{"formula": "the reaction Al(EtCp)I* → AlI* + (EtCp)* on Al/Ni-terminated NiAl(110)", "xc": "rev-vdW-DF2", "d_TS(Al-C), breaking bond [Å]": 3.25, "ν_imag of the transition state (magnitude, slab frozen) [cm-1]": 45, "Bader charge on the adsorbate in the transition state (net) [e]": 0.15, "ZPE correction to E_a,fwd [eV]": -0.04}
{"formula": "the reaction Al(CH3CH(CH2)CH3)3Br* + ScBr2* → Al(CH3CH(CH2)CH3)2Br* + Sc(CH3CH(CH2)CH3)Br2* on Al/Sc-terminated Al3Sc(111)", "xc": "rev-vdW-DF2", "remark": "the saddle is only one stage's, and another may be higher; DFT didn't follow the whole path", "d_TS(Al-C), breaking bond [Å]": 3.32, "C-Sc separation at the saddle point for the nascent bond [Å]": 2.27, "ν_imag of the transition state (magnitude, slab frozen) [cm-1]": 50, "Bader charge on the adsorbate in the transition state (net) [e]": -0.57, "ZPE correction to E_a,fwd [eV]": -0.01}
{"formula": "the reaction Al(CH3)F* → AlF* + CH3* on Al-terminated Al3Ti(110)", "xc": "rev-vdW-DF2", "d_TS(Al-C), breaking bond [Å]": 2.66, "ν_imag of the transition state (magnitude, slab frozen) [cm-1]": 38, "Bader charge on the adsorbate in the transition state (net) [e]": -0.85, "ZPE correction to E_a,fwd [eV]": -0.01}
{"formula": "reaction Al(acac)(CH3)2* → Al(acac)(CH3)* + CH3* on Al/Ir-terminated IrAl(110)", "case": "acac: acetylacetonate", "xc": "rev-vdW-DF2", "d_TS(Al-C), breaking bond [Å]": 3.09, "ν_imag of the transition state (magnitude, slab frozen) [cm-1]": 138, "Bader charge on the adsorbate in the transition state (net) [e]": -0.93, "ZPE correction to E_a,fwd [eV]": -0.08}
{"formula": "reaction Al(C2H5)(EtCp)* → Al(EtCp)* + C2H5* on Al/Co-terminated CoAl(110)", "xc": "rev-vdW-DF2", "d_TS(Al-C), breaking bond [Å]": 2.59, "ν_imag of the transition state (magnitude, slab frozen) [cm-1]": 108, "Bader charge on the adsorbate in the transition state (net) [e]": -0.37, "ZPE correction to E_a,fwd [eV]": -0.01}
{"formula": "Al(CH3)3(ads) → Al(CH3)2(ads) + CH3(ads) on F-covered Mo(110), initial F coverage 10.7 atoms nm⁻²", "case": "simulation cell of 1.12 nm² in the surface plane", "xc": "rev-vdW-DF2", "remark": "the layer has a lower arrangement that the search missed; the saddle has no imaginary mode on a rigid slab; the layer rearranges into a higher form than its reference, and a lower one may exist", "d_TS(Al-C), breaking bond [Å]": 2.93, "Bader charge on the adsorbate in the transition state (net) [e]": 0.14, "ZPE correction to E_a,fwd [eV]": -0.01}
{"formula": "reaction Al(C2H5)(hfac)* → Al(hfac)* + C2H5* on Al-terminated θ-CuAl2(001)", "case": "hfac: hexafluoroacetylacetonate", "xc": "rev-vdW-DF2", "d_TS(Al-C), breaking bond [Å]": 2.96, "ν_imag of the transition state (magnitude, slab frozen) [cm-1]": 19, "Bader charge on the adsorbate in the transition state (net) [e]": -2.18, "ZPE correction to E_a,fwd [eV]": -0.05}
{"formula": "elementary step Al(CH3)Cl* + * → AlCl* + CH3* on W(110)", "xc": "rev-vdW-DF2", "remark": "the barrier may be far too high, as the path may not begin at the reactant's lowest pose", "d_TS(Al-C), breaking bond [Å]": 2.43, "ν_imag of the transition state (magnitude, slab frozen) [cm-1]": 85, "Bader charge on the adsorbate in the transition state (net) [e]": 0.22, "ZPE correction to E_a,fwd [eV]": -0.02}
{"formula": "reaction Al(CH3)3* → Al(CH3)2* + CH3* on Al-terminated RuAl(100) precovered with 2.5 acac per nm²", "case": "1.61 nm² cell, acac: acetylacetonate", "xc": "rev-vdW-DF2", "d_TS(Al-C), breaking bond [Å]": 3.74, "ν_imag of the transition state (magnitude, slab frozen) [cm-1]": 89, "ZPE correction to E_a,fwd [eV]": 0.02}
{"formula": "*Al(CH3)2Cl → *Al(CH3)Cl + *CH3 on the Al-terminated (110) facet of Al3Ta", "xc": "rev-vdW-DF2", "remark": "the saddle has no imaginary mode on a rigid slab", "d_TS(Al-C), breaking bond [Å]": 3.65, "Bader charge on the adsorbate in the transition state (net) [e]": -1.18, "ZPE correction to E_a,fwd [eV]": -0.04}
{"formula": "AlH(CH2CHCH2)* → AlH* + CH2CHCH2* on Al/Rh-terminated RhAl(110)", "xc": "rev-vdW-DF2", "d_TS(Al-C), breaking bond [Å]": 3.06, "ν_imag of the transition state (magnitude, slab frozen) [cm-1]": 81, "Bader charge on the adsorbate in the transition state (net) [e]": 0.04, "ZPE correction to E_a,fwd [eV]": -0.06}
{"formula": "Al(C2H5)3I dissociation into Al(C2H5)2I and C2H5 on the Al-terminated (110) surface of γ-TiAl", "xc": "rev-vdW-DF2", "d_TS(Al-C), breaking bond [Å]": 3.64, "ν_imag of the transition state (magnitude, slab frozen) [cm-1]": 27, "Bader charge on the adsorbate in the transition state (net) [e]": -0.79, "ZPE correction to E_a,fwd [eV]": 0.00}
{"formula": "reaction Al(acac)(CH3)* → Al(acac)* + CH3* on Co(0001)", "case": "acac: acetylacetonate", "xc": "rev-vdW-DF2", "d_TS(Al-C), breaking bond [Å]": 2.58, "ν_imag of the transition state (magnitude, slab frozen) [cm-1]": 113, "Bader charge on the adsorbate in the transition state (net) [e]": 0.10, "ZPE correction to E_a,fwd [eV]": -0.03}
{"formula": "the reaction Al(CH3)* → Al* + CH3* on Ru(0001)", "xc": "rev-vdW-DF2", "d_TS(Al-C), breaking bond [Å]": 2.50, "ν_imag of the transition state (magnitude, slab frozen) [cm-1]": 166, "Bader charge on the adsorbate in the transition state (net) [e]": 0.78, "ZPE correction to E_a,fwd [eV]": -0.05}
{"formula": "elementary step Al(CH3)2Cl* + * → Al(CH3)Cl* + CH3* on Cu(111)", "xc": "rev-vdW-DF2", "d_TS(Al-C), breaking bond [Å]": 3.21, "ν_imag of the transition state (magnitude, slab frozen) [cm-1]": 28, "Bader charge on the adsorbate in the transition state (net) [e]": 0.16, "ZPE correction to E_a,fwd [eV]": -0.03}